- clean (110) surface of tungsten, reaction SiMe2(nOct)(NMe2) → SiMe2(nOct)* + NMe2* (SiMe2(nOct)(NMe2) = (dimethylamino)dimethyl(octyl)silane), 1.48 nm² cell, gas at 10 Pa: transition-state theory on r²SCAN+rVV10 (remark: this method missed its lab check on sticking probabilities; a lower path may exist; crowded by its periodic images; with estimated vibrations) lg(A/s⁻¹) for the forward reaction of the adsorbed reactant, T = 250 °C 12.2, lg(k/s⁻¹) for the reaction starting from the adsorbed state, 250 °C 6.2
- clean (0001) surface of cobalt, reaction Hf(NMe2)4 → Hf(NMe2)3* + NMe2* (Hf(NMe2)4 = tetrakis(dimethylamido)hafnium) at a full inhibitor layer of (dimethylamino)trimethylsilane (bound by SiMe3(NMe2) → SiC5H14N* + ½ H2; 2.0 per nm²), 1.47 nm² cell, gas at 10 Pa: transition-state theory on r²SCAN+rVV10 (remark: not checked against measurements; a structure isn't fully relaxed; from a constrained structure, not a true saddle; the inhibitors move aside, over an unknown barrier; with estimated vibrations) lg(A/s⁻¹) for the forward reaction of the adsorbed reactant, T = 250 °C 9.9, lg(k/s⁻¹) for the reaction starting from the adsorbed state, 250 °C -13.1
- non-crystalline HfO2 with 6.7 surface OH groups per square nanometer, reaction Hf(MeCp)2Me2 → Hf(MeCp)2Me* + Me* (Hf(MeCp)2Me2 = dimethylbis(methylcyclopentadienyl)hafnium), 1.19 nm² cell, gas at 10 Pa: transition-state theory on r²SCAN+rVV10 (remark: this method missed its lab check on sticking probabilities; a lower path may exist; crowded by its periodic images; one patch of a glass that a learned potential made; other bonds change too; with estimated vibrations) lg(A/s⁻¹) for the forward reaction of the adsorbed reactant, T = 250 °C 11.6, lg(k/s⁻¹) for the reaction starting from the adsorbed state, 250 °C -2.3
- clean (111) surface of copper, reaction Hf(NMe2)4 → Hf(NMe2)3* + NMe2* (Hf(NMe2)4 = tetrakis(dimethylamido)hafnium) at a full inhibitor layer of hexanethiol (bound by HexSH → C6H13S* + ½ H2; 6.1 per nm²), 1.48 nm² cell, gas at 10 Pa: transition-state theory on r²SCAN+rVV10 (remark: not checked against measurements; a surface atom is drawn up, over an unknown barrier; from a constrained structure, not a true saddle; its electronic state is in doubt; with estimated vibrations) lg(A/s⁻¹) for the forward reaction of the adsorbed reactant, T = 250 °C 9.9, lg(k/s⁻¹) for the reaction starting from the adsorbed state, 250 °C -29.3
- amorphous Si3N4 with 4.3 NH2 and 4.3 NH per nm², reaction [C6H5S]* + Ru(tmm)(CO)3 → [C6H5S]Ru(tmm)(CO)2* + CO (Ru(tmm)(CO)3 = tricarbonyl(trimethylenemethane)ruthenium) at a full inhibitor layer of benzenethiol (bound by PhSH + NH2* → C6H5S* + NH3; 3.4 per nm²), 1.16 nm² cell, gas at 10 Pa: transition-state theory on r²SCAN+rVV10 (remark: not checked against measurements; a higher saddle may lie on the way; an unconfirmed saddle; its edge-sharing tetrahedra may be unusually reactive; one patch of a glass that a learned potential made; the slab has a lower form; with estimated vibrations) lg(A/s⁻¹) for the forward reaction of the adsorbed reactant, T = 250 °C 13.5, lg(k/s⁻¹) for the reaction starting from the adsorbed state, 250 °C -16.4
- non-crystalline Ta2O5 with 4.7 surface OH groups per square nanometer, reaction Ru(EtCp)(dmpd) → Ru(EtCp)* + dmpd* (Ru(EtCp)(dmpd) = (2,4-dimethylpentadienyl)(ethylcyclopentadienyl)ruthenium), 1.27 nm² cell, gas at 10 Pa: transition-state theory on r²SCAN+rVV10 (remark: this method missed its lab check on sticking probabilities; a lower path may exist; one patch of a glass that a learned potential made; the slab has a lower form; with estimated vibrations) lg(A/s⁻¹) for the forward reaction of the adsorbed reactant, T = 250 °C 14.0, lg(k/s⁻¹) for the reaction starting from the adsorbed state, 250 °C -13.4
- Cu2O(100) with 5.6 bridging OH/nm² (model of native copper oxide), reaction O-H* + Ru(EtCp)(dmpd) → O-Ru(dmpd)* + EtCpH (Ru(EtCp)(dmpd) = (2,4-dimethylpentadienyl)(ethylcyclopentadienyl)ruthenium), 1.43 nm² cell, gas at 10 Pa: transition-state theory on r²SCAN+rVV10 (remark: this method missed its lab check on sticking probabilities; a higher saddle may lie on the way; crowded by its periodic images; with estimated vibrations) lg(A/s⁻¹) for the forward reaction of the adsorbed reactant, T = 250 °C 12.1, lg(k/s⁻¹) for the reaction starting from the adsorbed state, 250 °C -4.6
- methylated amorphous SiO2 (a model of SiOCH), with 2.8 Si-CH3 and 1.4 OH per nm², reaction Ru(tmm)(CO)3 → Ru(tmm)(CO)2* + CO (Ru(tmm)(CO)3 = tricarbonyl(trimethylenemethane)ruthenium) at a full inhibitor layer of pivalic acid (bound by tBuCOOH + OH* → C5H9O2* + H2O; 0.7 per nm²), 1.45 nm² cell, gas at 10 Pa: transition-state theory on r²SCAN+rVV10 (remark: not checked against measurements; a spectator ligand has slipped on or left its metal; from a constrained structure, not a true saddle; one patch of a glass that a learned potential made; the constraint may raise the top; the slab may have a lower form; the true top may be higher; with estimated vibrations) lg(A/s⁻¹) for the forward reaction of the adsorbed reactant, T = 250 °C 13.1, lg(k/s⁻¹) for the reaction starting from the adsorbed state, 250 °C -9.4
- non-crystalline Al2O3 with 7.2 surface OH groups per square nanometer, reaction O-H* + MoCl5 → O-MoCl4* + HCl at a full inhibitor layer of pivalic acid (bound by tBuCOOH + OH* → C5H9O2* + H2O; 3.6 per nm²), 1.11 nm² cell, gas at 10 Pa: transition-state theory on r²SCAN+rVV10 (remark: not checked against measurements; from a constrained structure, not a true saddle; one patch of a glass that a learned potential made; the slab has a lower form; with estimated vibrations) lg(A/s⁻¹) for the forward reaction of the adsorbed reactant, T = 400 °C 10.3, lg(k/s⁻¹) for the reaction starting from the adsorbed state, 400 °C -21.7
- non-crystalline TiO2 with 4.1 surface OH groups per square nanometer, reaction Hf(NO3)4 → Hf(NO3)3* + NO3*, 1.46 nm² cell, gas at 10 Pa: transition-state theory on r²SCAN+rVV10 (remark: this method missed its lab check on sticking probabilities; a lower path may exist; one patch of a glass that a learned potential made) lg(A/s⁻¹) for the forward reaction of the adsorbed reactant, T = 250 °C 12.7, lg(k/s⁻¹) for the reaction starting from the adsorbed state, 250 °C 5.5
- clean (110) surface of molybdenum, reaction MoCl5 → MoCl4* + Cl* at a full inhibitor layer of acetylacetone (enol) (bound by Hacac → C5H7O2* + ½ H2; 3.3 per nm²), 1.54 nm² cell, gas at 10 Pa: transition-state theory on r²SCAN+rVV10 (remark: not checked against measurements; each molecule is taken to wait as the bound ion; from a constrained structure, not a true saddle; the adsorbed precursor is ionized, so this holds only at about one per cell; the top may be a constrained point on the way into the layer; with estimated vibrations) lg(A/s⁻¹) for the forward reaction of the adsorbed reactant, T = 400 °C 12.0, lg(k/s⁻¹) for the reaction starting from the adsorbed state, 400 °C 4.1
- bare Ru(0001), reaction Ru(C6H6)(chd) → Ru(chd)* + C6H6* (Ru(C6H6)(chd) = (benzene)(1,3-cyclohexadiene)ruthenium) at a full inhibitor layer of bis(dimethylamino)dimethylsilane (bound by SiMe2(NMe2)2 → SiC6H17N2* + ½ H2; 1.9 per nm²), 1.57 nm² cell, gas at 10 Pa: transition-state theory on r²SCAN+rVV10 (remark: not checked against measurements; a higher saddle may lie on the way; an unconfirmed saddle; the inhibitors move aside, over an unknown barrier; with estimated vibrations) lg(A/s⁻¹) for the forward reaction of the adsorbed reactant, T = 250 °C 11.9, lg(k/s⁻¹) for the reaction starting from the adsorbed state, 250 °C 3.2